| Crystal | Symmetry | System | Theory | Remark | Lowest zone-center optical phonon frequency (negative if imaginary) [cm^-1] |
|---|---|---|---|---|---|
| CsI | Fm-3m | -3% biaxial strain in the (001) plane | DFT (PBEsol) | - | 55.27 |
| CuAl | P4/mmm, tetragonal | uniaxial strain ∥ [110]: -2.25% | EAM (force field) | doubtful: it relaxed to a cell whose proportions differ from the given one's by over 8% | 247.7 |
| AlGa2InAs4 | P-4m2, tetragonal | uniaxial strain ∥ [100]: -3.6% | DFT (PBEsol) | - | 47.87 |
| Zn5MgO6 | Cm, monoclinic | - | rigid-ion Morse (force field) | - | 80.81 |